Calculations on HF + SiH2F(GeH3) → SiHF2(GeH3) + H2 (in water) (pure water as a continuum only, non-dissociated solutes at 1 mol/L) with LC-ωPBE-D3(BJ)/SMD//B3LYP-D4 (remark: checked against only a few measurements; the continuum hydrates HF too weakly) yield a Gibbs energy of reaction at 25 °C of -104.2 kJ/mol.